ordered Hf0.5Zr0.5O2 [Pc, monoclinic], W–vacancy defect pair (W_Hf–V_Zr), polar orthorhombic phase, Hf and Zr in alternate (001) planes, charge -3, spin 1/2, about C1 symmetry, nucleus: O with 1 W at 1.77 Å and 1 Zr at 2.20 Å, 1.77 Å from the atom with the most spin by HSE06 hybrid DFT => p-orbital spin population in the atom's PAW sphere -0.028 electrons
indium zinc oxide (amorphous, 5 In per 1 Zn), In atom (neighbours O at 2.11, 2.16, 2.19 and 2.24 Å; H at 1.78 Å; nearest metal In at 3.17 Å; 1.78 Å from the defect) at an O vacancy holding two H (charge +2; as one H on metal and a hydroxyl; the missing O was bonded to 3 In; nearest metals In at 2.0 Å, In at 2.3 Å, In at 2.7 Å, Zn at 2.8 Å and In at 3.5 Å) by LAK ΔSCF on r2SCAN geometries (remark: not checked against measurements; a learned potential made the glass; without the cell's charged background, about 0.2 eV higher per unit of positive charge) => In 3d BE shift vs. mean In BE of the defect-free film 0.33 eV
amorphous In2O3, reaction In-O + H2 → In-H + H-O of one molecule with one In-O bond, at one 2.23 Å bond picked as typical, with the attacked In bonded to 6 O, and the leaving O to 4 In at angles of 101°, 103° and 114° to the bond by r2SCAN+rVV10 (remark: a learned potential made the glass; other bonds change too; reducing the cations instead may be far more favourable) => zero-point contribution to the energy of reaction (referenced to the isolated molecule and pristine glass) 0.21 eV
Y on Ti's site in amorphous TiB2, mean over sites by RPBE on r2SCAN geometries (remark: not checked against measurements; a learned potential made the glass; some hops end in hardly any well; sites were chosen for an easy hop of the host's atom) => migration barrier into a neighboring Ti vacancy 1.04 eV
diamond cubic silicon [Fd-3m, cubic], Sb–Te defect pair (Sb_Si–Te_Si), charge 0, spin 1/2, about C3v symmetry, nucleus: Si with 4 Si at 2.35 to 2.36 Å, 3.87 Å from the atom with the most spin, mean of 3 alike by HSE06 hybrid DFT (remark: the cell is far too small for this state; the isotropic part lacks core polarization) => smallest-magnitude principal value of the ²⁹Si hyperfine tensor -8.02 MHz, middle principal silicon-29 HFC value by magnitude -8.13 MHz, largest-magnitude principal component of A(²⁹Si) -10.5 MHz
orthorhombic (Pca2_1) ZrO2(111) ferroelectric capacitor with Ru(0001) electrodes at zero bias, 6 cation planes thick, hcp Ru strained to fit the film, abrupt single-domain model, polarization counted from cubic fluorite, with 1/2 O removed and 1/2 F added for each outermost cation at its top interface, polarized toward the top interface by HSE06 band edges on the r2SCAN+rVV10 line-up (remark: this method missed its lab check) => electron barrier height for polarization directed away from the interface 2.00 eV, electron SBH at the interface on the head side of the polarization vector 2.15 eV, p-type SBH (polarization away from the interface) 3.49 eV, p-type SBH (polarization into the interface) 3.34 eV
bare α-Al2O3(0001), O atom (in Cl2OW; bonded to W) of reacted WOCl4 (split into Cl2OW (on Al and O) and 2 × Cl (on Al)), coverage 0.73 per nm² by r2SCAN ΔSCF on r2SCAN+rVV10 geometries (remark: not checked against measurements; other products may be lower; less sure, as electrons probably drifted into a level that the hole pulls down) => EB(O 1s) − EB(O 1s, O bonded to W in WOCl4 gas) -2.14 eV, O 1s core-level shift minus its initial-state part, relative to O bonded to W in gas-phase WOCl4 -0.90 eV
clean W(110), reaction SiCl4 → SiCl3* + Cl* (dissociative adsorption), cell cross-section 1.13 nm² parallel to the surface by rev-vdW-DF2//r2SCAN+rVV10 (remark: not checked against measurements) => adsorption energy before reaction (negative if bound) -0.56 eV, energy of reaction from isolated reactants to product, at the best site identified -3.25 eV
post-reaction complex of the gas-phase protolysis TaF5 + HBr → TaBrF4 + HF, calculated as a singlet by ωB97X-D3(BJ) => separation of the hydrogen and fluorine atoms between which the reaction forms a bond 0.95 Å, H-F MBO (bond formed on reaction) 0.88
perovskite BaTiO3 with 2 Pb for Ba in 8 formula units, one quasi-random cell, stress-free, space group Cm by DD-PBE0 on r2SCAN+rVV10 geometries (remark: not checked against measurements) => calculated energy gap 3.55 eV
wurtzite GaN [P63mc], Cd on Ga's site next to In on Ga's site, charge +1, spin 1, about C1 symmetry, nucleus: Ga with 4 N at 1.94 Å, 3.9 Å from the atom with the most spin by PBEsol on HSE06 geometries (remark: the isotropic part lacks core polarization) => A_iso(⁶⁹Ga) -21.4 MHz, Ga-69 dipolar hyperfine constant A_dip (A∥ = A_iso + 2A_dip) 0.89 MHz
monoclinic zirconia [P21/c, monoclinic], As-for-O substitution (As_O), at the O site with 4 Zr neighbors (average distance 2.21 Å), spin moment 0 μB in the +5 charge state and 1 μB in the +4 charge state, with the +5 charge state in a metastable structure by HSE06 hybrid DFT (remark: it has rearranged away from the named sites; one charge is never the lowest (negative U); an unsure charge correction; the host also self-traps holes; such energies were too low in their lab check) => classical (Franck-Condon) emission energy for radiative hole capture at charge +4 0.17 eV, vertical optical ionization energy, hole to the valence band, initial charge state +5 4.46 eV
AlF2 on Al/Ru-terminated RuAl(110) by rev-vdW-DF2 => net QTAIM charge on the adsorbate 0.28 e, ΔWF on adsorption, 1.01 nm² per adsorbate 0.69 eV, highest unscaled harmonic adsorbate frequency ω_max 816 cm^-1
amorphous In-Ga oxide (In:Ga = 1:5), Ga atom (with a share of the trapped electrons; neighbours O at 1.93, 1.98 and 1.98 Å; nearest metal In at 2.66 Å; 1.83 Å from the defect) at an O vacancy (charge 0; the missing O was bonded to 1 In and 2 Ga; nearest metals In at 1.8 Å, Ga at 1.8 Å, Ga at 3.0 Å, Ga at 3.1 Å and Ga at 3.5 Å) by r2SCAN meta-GGA (remark: a learned potential made the glass) => s-electron gain inside the atomic sphere vs. the same atom with no defect 0.13
amorphous indium gallium zinc oxide with an atomic ratio of In:Ga:Zn = 1:4:1, O atom (bonded to 3 Ga; 3.69 Å from the defect) at an O vacancy (charge 0; the missing O was bonded to 2 Ga and 1 Zn; nearest metals Ga at 1.5 Å, Ga at 1.6 Å, Zn at 2.7 Å, Ga at 3.0 Å and Ga at 3.5 Å) by r2SCAN meta-GGA (remark: such values missed their lab check; a learned potential made the glass) => ¹⁷O quadrupolar coupling constant C_Q 5.38 MHz, quadrupolar asymmetry parameter ηQ 0.17
adlayer of cod on Al/Cu-terminated η2-CuAl(001) (axes b < c < a), 1.23 nm² cell, cod: 1,5-cyclooctadiene by r2SCAN+rVV10//rev-vdW-DF2 (remark: not checked against measurements; a forced packing, past saturation) => integral adsorption energy per adsorbate at 4.1 nm⁻² (negative if bound) -0.34 eV